tetrataenite (NiFe) was studied in r²SCAN, where its unit-cell parameter a equals 2.514 Å and its unit-cell edge length c equals 3.530 Å. In the lab, it shows a = 2.533, c = 3.582 Å (tetrataenite, tetraauricupride type, primitive tetragonal cell, Z=1).
Within WC, a neutral Cu_i center in MgIn2Se4 (#111) (supercell size: 28 atoms, reference: pure elements) (remark: doubtful: it includes the strain energy of another functional's geometry) is found to have a defect formation energy of 0.56 eV.